| Formula | Case | Functional | Remark | Thermodynamic charge-state transition energy (+2/+1) from the valence band top of In0.5Ga0.5As [eV] | Thermodynamic charge-state transition energy (-1/-2) from the valence band top of In0.5Ga0.5As [eV] |
|---|---|---|---|---|---|
| Ga on As's site near the interface of Al2O3 on cation-terminated In0.5Ga0.5As(001) | 8.0 Å into the In0.5Ga0.5As from interface 1, the upper cation-terminated (001) face of In0.5Ga0.5As against Al2O3, at a site bonded to 2 Ga + 2 In | HISS | one site in one model; one charge is only metastable; the same calculation in HSE06 missed its lab check | -0.31 | 0.94 |